crystal & space group & case & theory & remark & result \\
\hline
PbCdSnS3 & P3m1 & neutral Cd-on-Pb antisite, 24-atom cell & HSE & - & average outward breathing displacement of the defect's nearest neighbours -0.146 Å; largest displacement of a host atom 0.200 Å \\
ordered In$_{0.25}$Ga$_{0.25}$Al$_{0.5}$N & #121 & neutral Ga vacancy, 32-atom host supercell & r²SCAN & - & average outward breathing displacement of the defect's nearest neighbours 0.203 Å; largest displacement of a host atom 0.204 Å \\
TaWGe$_{2}$Si$_{2}$ & #123 & neutral Si antisite on the Ge site, 24-atom host supercell & r²SCAN & - & average outward breathing displacement of the defect's nearest neighbours -0.021 Å; largest displacement of a host atom 0.027 Å \\
MgCd$_{5}$Se$_{2}$Te$_{4}$ & #156 & neutral Cd vacancy (site 5 of 5), 36-atom host supercell & r²SCAN & - & average outward breathing displacement of the defect's nearest neighbours -0.014 Å; largest displacement of a host atom 0.159 Å \\
LaSc3Al8 & P3m1 & neutral La-on-Sc antisite (next to 12 Al, 3 La and 1 Sc), 36-atom cell & r²SCAN & - & average outward breathing displacement of the defect's nearest neighbours 0.040 Å; largest displacement of a host atom 0.086 Å \\
ordered CdS$_{0.125}$Se$_{0.875}$ & #156 & neutral Cd vacancy (site 8 of 8), 48-atom host supercell & r²SCAN & - & average outward breathing displacement of the defect's nearest neighbours -0.022 Å; largest displacement of a host atom 0.261 Å \\
ordered Ga$_{0.25}$Al$_{0.75}$Sb & #38 & neutral Sb vacancy (next to 2 Al and 2 Ga), 32-atom host supercell & r²SCAN & - & average outward breathing displacement of the defect's nearest neighbours -0.273 Å; largest displacement of a host atom 0.545 Å \\
TaRh2Ga & P4/mmm & neutral Rh vacancy, 32-atom cell & r²SCAN & doubtful: the result may have an error that comes from the set-up or the analysis & average outward breathing displacement of the defect's nearest neighbours -0.018 Å \\
RuCu$_{3}$Al$_{8}$ & #21 & neutral Al vacancy (next to 11 Al and 4 Cu), 36-atom host supercell & r²SCAN & - & average outward breathing displacement of the defect's nearest neighbours -0.007 Å; largest displacement of a host atom 0.124 Å \\
Ni14GaAl & P4/mmm & neutral Ni vacancy (site 4 of 5), 32-atom cell & r²SCAN & - & average outward breathing displacement of the defect's nearest neighbours -0.028 Å; largest displacement of a host atom 0.033 Å \\
V$_{2}$AlN & #166 & neutral Al vacancy, 28-atom host supercell & r²SCAN & - & average outward breathing displacement of the defect's nearest neighbours 0.007 Å; largest displacement of a host atom 0.034 Å \\
Ca$_{6}$ZnAl & #12 & neutral Al vacancy, 32-atom host supercell & r²SCAN & - & average outward breathing displacement of the defect's nearest neighbours 0.010 Å; largest displacement of a host atom 0.062 Å \\
YGaAl$_{2}$N$_{4}$ & #6 & neutral N vacancy (next to 1 Al, 2 Ga and 1 Y), 32-atom host supercell & HSE & - & average outward breathing displacement of the defect's nearest neighbours -0.045 Å; largest displacement of a host atom 0.153 Å \\
Ba$_{2}$Au$_{3}$Zn$_{4}$Al & #115 & neutral Al vacancy, 40-atom host supercell & r²SCAN & - & average outward breathing displacement of the defect's nearest neighbours 0.014 Å; largest displacement of a host atom 0.113 Å \\
Mg$_{2}$RhAl$_{3}$ & #194 & neutral Mg vacancy, 36-atom host supercell & r²SCAN & - & average outward breathing displacement of the defect's nearest neighbours -0.003 Å; largest displacement of a host atom 0.148 Å \\
ZrAuCu$_{4}$ & #216 & neutral Cu vacancy, 24-atom host supercell & r²SCAN & - & average outward breathing displacement of the defect's nearest neighbours -0.066 Å; largest displacement of a host atom 0.077 Å \\